{"formula": "Fe5Pt6Pd", "sg": "Cmmm", "case": "alternating spin-up and spin-down (100) planes", "xc": "PBEsol", "calculated band gap [eV]": 0.00}